First-principles data

- Cu24Al7Sb in #38: r2SCAN meta-GGA V/N 12.4 Å3/atom